| formula | space group | functional | remark | enthalpy of formation [eV atom⁻¹] |
|---|---|---|---|---|
| orthorhombic zirconium aluminum oxide (Zr$_2$AlO$_5$) | No. 63 | LDA | doubtful: it includes the strain energy of another functional's geometry | -3.51 |
| Cs4Ag2PAs | Amm2 | r2SCAN | - | -0.45 |
| monoclinic Sn$_3$TiSSe$_7$ | No. 6 | r2SCAN+D3(BJ) | - | -0.64 |
| trigonal ordered Ta$_{0.5}$Nb$_{0.5}$P | No. 156 | PBEsol | - | -0.15 |
| monoclinic ZnSr$_2$GeN | No. 11 | r2SCAN | - | -0.65 |
| trigonal La$_2$CI$_2$ | No. 164 | BEEF-vdW | - | -1.08 |
| tetragonal YbCoIn$_5$ intermetallic | No. 123 | SCAN+rVV10 | doubtful: it includes the strain energy of another functional's geometry | -0.33 |
| trigonal Mg$_7$PbS$_6$Se$_2$ | No. 156 | r2SCAN | - | -1.44 |